Calculated properties

DFT-r2SCAN run on B1 N7 Zr8 [Fm-3m, cubic], no spin finished: volume = 12.4 Å³ per atom
HSE06+MBD-FI (on r2SCAN+rVV10's structures) run on vanadium selenide (VSe5) [Cmcm, orthorhombic], scheme: MBD-FI, parts: layers finished: exfoliation energy in HSE06+MBD-FI = 14.8 meV/Å²
DFT-r2SCAN run on SrPt3Cu2 [P6/mmm] finished: energy of formation = -0.59 eV per atom
r2SCAN+rVV10 run on Hf4CN3 [R-3m], (01-18) surface finished: work function = 2.42 eV
r2SCAN+rVV10 run on Cd3 Se1 Te2 [Cmc21, orthorhombic] finished: calculated band gap = 1.14 eV
DFT-r2SCAN run on Zr2ZnGa2 intermetallic [P4/mbm, tetragonal], (2 1 0)-oriented surface finished: surface energy = 1.73 J/m²
DFT-r2SCAN run on Mn2Fe3Al4 [I4/mmm] finished: volume = 13.2 Å³ per atom
r2SCAN+rVV10 run on magnesium gallium telluride (MgGa2Te4) [P-3m1, trigonal] finished: barrier to sliding = 1.84 meV/Å², barrier to sliding, at the harder gap if there are two = 1.84 meV/Å²